| compound | method | remark | hole barrier [eV] |
|---|---|---|---|
| antimony deposited on amorphous zirconia | r2SCAN with HSE06 band edges | a learned potential made the glass; doubtful | 3.33 |
| Pb3Ti on amorphous ZrO2 | r2SCAN with HSE06 band edges | a learned potential made the glass; doubtful | 4.07 |
| amorphous Zr0.8La0.2O1.9 on 4H-SiC | r2SCAN with hybrid band edges | a learned potential made the glass | 2.17 |
| gallium nitride–amorphous Nb0.7Ti0.3O2.35 interface | r2SCAN with hybrid band edges | a learned potential made the glass | 1.44 |